Task: estimate the GGA-PBEsol result for BaGa2Ge2 in Cmcm.
Answer: volume 24 Å^3/atom